We ran r2SCAN+D3(BJ) on MgSn2O3 (magnesium tin oxide) in Pmm2 and found that its calculated band gap Eg is 1.0 eV.